DFT results

- ThCo2Si2 (I4/mmm), Al substituting for Si, 1 in 10: r2SCAN (remark: doubtful: the average over energy may be far from the value at the Fermi level itself, and can even change the other way) spin polarization near the Fermi level 24.08 %
- BaFe2OS2 (Pmmn, orthorhombic): PBEsol (remark: doubtful) spin polarization near the Fermi level -46.83 %
- Al3V3N8 (P-6, hexagonal), point defect C(N) (next to 3 V), 6.25% C: r2SCAN (remark: doubtful) spin polarization near the Fermi level -8.60 %, total magnetization of the cell 0.142 μ_B, largest atomic spin magnetic moment 0.040 μ_B
- Heusler TiCo2Sn, point defect Ni(Co), 12.5% Ni: PBEsol (remark: doubtful: the average over energy may be far from the value at the Fermi level itself, and can even change the other way) spin polarization near the Fermi level -4.70 %
- CuAl2O4 (Fd-3m), neutral Al vacancy, 28-atom cell: PBEsol spin polarization near the Fermi level -59.52 %
- gold (Au), (111) surface slab, about 9 Å thick, with Mo for the outermost Au: PBE spin polarization near the Fermi level 16.49 %, largest atomic spin magnetic moment 0.234 μ_B
- EuCd2As2 (P-3m1, trigonal): PBEsol spin polarization near the Fermi level 75.34 %, largest atomic spin magnetic moment 6.767 μ_B
- CrCo3O8 (R-3m, rhombohedral), 2D sheet, 1 layer: LDA (remark: doubtful: differences from other cells or methods may come from unequal k-meshes, smearings or other settings) spin polarization near the Fermi level -14.57 %
- Ce2BiO2(101) slab (I4/mmm, tetragonal), 3.8 Å film: PBEsol spin polarization near the Fermi level 92.34 %, largest atomic spin magnetic moment 0.567 μ_B
- Fe9Co7 (Pm-3m, cubic), point defect Ru(Fe) (next to 8 Fe), 11.1% Ru: PBEsol spin polarization near the Fermi level -41.34 %, total magnetization of the cell 35.06 μ_B, largest atomic spin magnetic moment 2.741 μ_B
- PrScAgZn (P4mm), (110) surface, 4.7 Å film: PBEsol spin polarization near the Fermi level 71.59 %, largest atomic spin magnetic moment 2.102 μ_B
- VSn2PtS8 (P2, monoclinic), 2D sheet, 2 layers: vdW-DF2 spin polarization near the Fermi level 99.76 %, largest atomic spin magnetic moment 1.049 μ_B
- iron monoaluminide (FeAl), (110) surface slab, about 8 Å thick, with Ti for the outermost Al: PBE spin polarization near the Fermi level -29.56 %, largest atomic spin magnetic moment 1.493 μ_B
- Fe2Co3Ni3 (Pmmm, orthorhombic): PBE spin polarization near the Fermi level -47.17 %, largest atomic spin magnetic moment 2.709 μ_B
- CoAgCu2(11-20) slab (P-6m2, hexagonal), 5.2 Å film: r2SCAN (remark: doubtful) spin polarization near the Fermi level -5.21 %
- L12 Ni3Fe(111) slab, 6.1 Å film: PBE (remark: doubtful) spin polarization near the Fermi level -65.98 %